At the MS2 level, scandium aluminum indium nitride (Sc$_{4}$AlInN$_{6}$) [Cmmm] (remark: doubtful: it includes the strain energy of another functional's geometry) shows a mixing enthalpy with respect to I4/mmm Sc$_{2}$InN$_{3}$ and I4/mmm Sc$_{2}$AlN$_{3}$ of 19.83 meV/atom.